Computed values

Q: What does HSE give for an O vacancy near the interface of orthorhombic Hf0.5Zr0.5O2(100) on amorphous SiO2 (4.5 Å into the orthorhombic Hf0.5Zr0.5O2 from interface 2, at a site bonded to 1 Hf + 2 Zr) (remark: one site in one model; this method missed its lab check; includes rebonding)?
A: The vertical level above valence band of orthorhombic Hf0.5Zr0.5O2 (charge +2 to +1) is 4.86 eV, the structural relaxation energy after vertical charging, q = +2 to q = +1 is 1.19 eV, the vertical level above valence band of orthorhombic Hf0.5Zr0.5O2 (charge +1 to +2) is 2.31 eV, the structural relaxation energy after vertical charging, q = +1 to q = +2 is 1.35 eV and the configuration coordinate displacement ΔQ for the +2/+1 transition is 11.4 amu^½ Å.